{"compound": "an extra Ta atom in organosilicate glass (SiCOH) with CH2 as a quarter of its bridges", "system": "charge +1, mean over cells' lowest sites", "method": "r2SCAN meta-GGA", "remark": "the glass is a bond-switching model", "net atomic charge of Ta from Bader analysis [e]": 2.20, "net spin moment [μ_B]": 0.0}
{"compound": "bare cubic TaN(100), distorted", "system": "surface Ta atom (bonded to 5 N, and to Cl and Zr of the adsorbate; 0.5 Å below the adsorbate-free surface's top heavy atom; one of 2 alike) beside intact adsorbed ZrCl4, coverage 0.65 per nm²", "method": "r²SCAN on r²SCAN+rVV10 geometries", "remark": "the thin slab distorts; the surface is metastable, as it has a lower form", "Bader charge on Ta in the ground state [e]": 1.76, "Bader charge on Ta in the core-hole state, including the charge of the hole [e]": 1.28}
{"compound": "interstitial Ta in amorphous Ni₅₀Zr₅₀", "system": "atom relaxed after insertion at the largest voids, unweighted mean over sites", "method": "r2SCAN meta-GGA", "remark": "a learned potential made the glass", "electrons lost by Ta at the lowest-barrier hop's transition state (Bader analysis) [e]": 0.05, "Bader volume of Ta at the saddle point of the lowest-barrier hop [Å3]": 19.7, "magnetic moment of Ta at the easiest hop's saddle [μ_B]": 0, "NN distance of Ta (saddle point, lowest-barrier hop) [angstrom]": 2.38}
{"compound": "uncovered (110) face of tantalum", "system": "surface Ta atom (bonded to 10 Ta, and to Si of the adsorbate; level with the adsorbate-free surface's top heavy atom) beside reacted SiF4 (split into F3Si (on Ta) and F (on Ta)), coverage = 0.81/nm2", "method": "r²SCAN on r²SCAN+rVV10 geometries", "remark": "other products may be lower", "Bader charge on Ta in the ground state [e]": 0.05, "Bader charge on Ta in the core-hole state, including the charge of the hole [e]": -0.74}